According to r2SCAN, BaSrPd2In2 (P-3m1, no. 164) has a universal anisotropy factor AU of 5.6.

According to r2SCAN, Ba2Au4Ge3Sb (P-4m2, no. 115) has a universal anisotropy factor AU of 0.35.

According to r2SCAN, Pd7Au (Fm-3m) has a universal anisotropy factor AU of 0.90.

According to r2SCAN, Fe3RhPd2 (Cmmm, no. 65) has a universal anisotropy factor AU of 0.83.

According to r2SCAN, Ni6GeTe2 (I4mm, no. 107) has a universal anisotropy factor AU of 0.94.

At the r2SCAN+rVV10 level, AuAsTe4 (C2/m, no. 12) shows a universal anisotropy factor AU of 2.2.

At the r2SCAN level, La6NiRhIn2 (P-1, no. 2) shows a universal anisotropy factor AU of 0.77.

At the r2SCAN level, YCo2Ga2 (I4/mmm) shows a universal anisotropy factor AU of 0.30.